Calculated properties

* Sn3Sr4O10 (I4/mmm), +1.6% equibiaxial strain in (100): r2SCAN meta-GGA mean electron effective mass 0.31 m_e
* Hf7TaN4 (P3m1): HSE06 hybrid DFT density of states within about 0.4 eV of the Fermi level 0.422 states/eV per atom
* chalcopyrite zinc silicon arsenide (I-42d), under biaxial strain of -3.6% in the (110) plane, other dimensions fixed: PBEsol+D3(BJ) calculated smallest direct gap 0.845 eV; vs expt.: unstrained ZnSiAs2 (chalcopyrite, I-42d): smallest direct gap 2.13 eV (298 K)
* Ga2AuAgO4 (C2): rev-vdW-DF2 calculated smallest direct gap 1.248 eV
* Al8Ge (I4/mmm): HSE06 hybrid DFT calculated band gap 0.0 eV
* 1T-platinum diselenide (P-3m1), applied [1-100]–[11-20] shear of +1.8%: rev-vdW-DF2 density of states within about 0.2 eV of the Fermi level 0.280 states/eV per atom, mean Fermi velocity 4.265 10⁵ m/s, energy relative to the unstrained cell 1.202 meV/atom, shear stress 1.051 GPa
* PdAu3 (I4/mmm), in the Au3Cu lattice: DFT-LDA density of states within about 0.2 eV of the Fermi level 0.299 states/eV per atom
* BaPbAsCl (Pmm2), on the lattice of BaPbPCl: r2SCAN+rVV10 mean distance to the nearest neighbour 2.963 Å, mean distance from the As site to its 2 nearest neighbours 2.801 Å